Calculated properties

Within HSE06 hybrid DFT, Sn incorporated on the Mo sublattice (site 2 of 2) in beta-magnesium molybdate in C2/m (1 out of 4) (remark: doubtful: it includes the strain energy of another functional's geometry) is found to have a substitution energy of 7.63 eV.
Cl incorporated on the Se sublattice (site 2 of 2) in tetragonal Pb4SSe3 in P4/mmm (1 out of 12) was studied in SevenNet-l3i5 (machine-learned potential), where its substitution energy equals -0.65 eV.
Cr incorporated on the Nb sublattice in trigonal niobium(II) sulfide in P3m1 (1 out of 18) was studied in DFT (PBEsol), where its substitution energy equals 1.22 eV.
Lu incorporated on the Sn sublattice (3-fold site) in monoclinic tritin tetraoxide in P2_1/c (1 out of 12) was studied in optB86b-vdW (remark: doubtful: it includes the strain energy of another functional's geometry), where its substitution energy equals -2.17 eV.
In incorporated on the Ir sublattice in pyrochlore yttrium iridate (1 out of 8) was studied in PET-OMat-S (machine-learned potential), where its substitution energy equals -1.52 eV.
F incorporated on the O sublattice (3-fold site) in monoclinic CaPt2AuO6 in C2/m (1 out of 18) was studied in HSE06 hybrid DFT (remark: doubtful: it includes the strain energy of another functional's geometry), where its substitution energy equals 0.24 eV.
Within optPBE-vdW, Ca incorporated on the Mg sublattice (4-fold site) in beta′-Mg9Si5 (1 out of 18) (remark: doubtful: it includes the strain energy of another functional's geometry) is found to have a substitution energy of -0.64 eV.
Within MACE-MPA-0 (machine-learned potential), W incorporated on the Mo sublattice in rhombohedral Mo2Cr3Fe in R-3m (1 out of 8) is found to have a substitution energy of -0.17 eV.
Within DFT-LDA, Sn incorporated on the Ge sublattice in orthorhombic calcium metagermanate perovskite (1 out of 8) (remark: doubtful: it includes the strain energy of another functional's geometry) is found to have a substitution energy of 0.53 eV.
Within r2SCAN+SOC, As substituting for Si (8-fold site) in LaRh6Si4 in P-6m2 (1 in 12) (remark: doubtful: it includes the strain energy of another functional's geometry) is found to have a substitution energy of 0.54 eV.
Within MACE-MPA-0 (machine-learned potential), Zn incorporated on the Pt sublattice in rhombohedral RhPt3Al4 in R3 (1 out of 12) is found to have a substitution energy of 1.72 eV.
Within HSE06 hybrid DFT, Cd incorporated on the Sc sublattice in cubic Sc2Mn2O7 in Fd-3m (1 out of 8) (remark: doubtful: it includes the strain energy of another functional's geometry) is found to have a substitution energy of 9.00 eV.
Cu incorporated on the Cr sublattice in tetragonal CrRh2Sb in I4/mmm (1 out of 8) was studied in DFT (PBEsol), where its substitution energy equals -0.28 eV.
Sn incorporated on the Sb sublattice in orthorhombic In4N2PSb in Amm2 (1 out of 4) was studied in PET-OMat-S (machine-learned potential), where its substitution energy equals -0.01 eV.
Bi incorporated on the Nb sublattice in triclinic NbReS4 in P-1 (1 out of 6) was studied in rVV10, where its substitution energy equals 3.88 eV.
Ga incorporated on the Si sublattice (site 5 of 5) in monoclinic W3Si5C8 in Cm (1 out of 10) was studied in vdW-DF2 (remark: doubtful: it includes the strain energy of another functional's geometry), where its substitution energy equals 1.19 eV.
Cu incorporated on the Zn sublattice in orthorhombic CdZnSeTe in Pmn2_1 (1 out of 8) was studied in r2SCAN meta-GGA, where its substitution energy equals 1.53 eV.
Within r2SCAN meta-GGA, Zn incorporated on the In sublattice in tetragonal Mg2NbIn in P4/mmm (1 out of 8) is found to have a substitution energy of 0.38 eV.
Within r2SCAN+SOC, Sb incorporated on the Pt sublattice (site 1 of 2) in D0c Pt3Al (1 out of 24) (remark: doubtful: it includes the strain energy of another functional's geometry) is found to have a substitution energy of 0.57 eV.
Within MACE-MPA-0+D3(BJ) (machine-learned potential), Pt incorporated on the Zr sublattice in orthorhombic zirconium oxide in Pca2_1 (1 out of 16) is found to have a substitution energy of 9.74 eV.
Within PET-OMAD-S (machine-learned potential), Cd incorporated on the Cu sublattice in stannite-type Cu2HgSnSe4 (1 out of 8) is found to have a substitution energy of -0.34 eV.
Within HSE06 hybrid DFT, Al substituting for In (site 2 of 4) in In4Ga3P3Sb4 in P1 (1 in 8) (remark: doubtful: it includes the strain energy of another functional's geometry) is found to have a substitution energy of -0.30 eV.
Within r2SCAN+D3(BJ)-ATM, Ga incorporated on the B sublattice in cubic Hf2Ru6B in Fm-3m (1 out of 4) is found to have a substitution energy of 3.12 eV.
Within SevenNet-l3i5 (machine-learned potential), Mg incorporated on the In sublattice (site 2 of 4) in monoclinic In4Al4P3As5 in Cm (1 out of 8) is found to have a substitution energy of -0.71 eV.
Within BEEF-vdW, As incorporated on the Te sublattice in rhombohedral ScTlTe2 in R-3m (1 out of 14) (remark: doubtful: it includes the strain energy of another functional's geometry) is found to have a substitution energy of 1.04 eV.
Be incorporated on the Ga sublattice in TlSe-type InGaTe2 (1 out of 8) was studied in HSE06 hybrid DFT (remark: doubtful: it includes the strain energy of another functional's geometry), where its substitution energy equals 0.65 eV.
Within r2SCAN meta-GGA, Se incorporated on the Sb sublattice in orthorhombic Sr2CdAsSb in Cmc2_1 (1 out of 6) (remark: doubtful) is found to have a substitution energy of -0.70 eV.
K incorporated on the La sublattice (15-fold site) in orthorhombic La3Cu in Pnma (1 out of 24) was studied in HSE06 hybrid DFT, where its substitution energy equals 1.54 eV.
Sn substituting for P (site 4 of 4) in RuSi4P4 in P1 (1 in 24) was studied in r2SCAN+SOC (remark: doubtful: it includes the strain energy of another functional's geometry), where its substitution energy equals 3.10 eV.
Within PET-OMAD-S (machine-learned potential), Te incorporated on the Se sublattice in rhombohedral Pb2Cd2S3Se in R-3m (1 out of 4) is found to have a substitution energy of 0.61 eV.
Ba incorporated on the Sr sublattice in rhombohedral SrPdZnGa in R3m (1 out of 8) was studied in MACE-MPA-0 (machine-learned potential), where its substitution energy equals 0.14 eV.
As substituting for Fe in FeSn2 in Fmmm (1 in 12) was studied in r2SCAN meta-GGA, where its substitution energy equals 1.73 eV.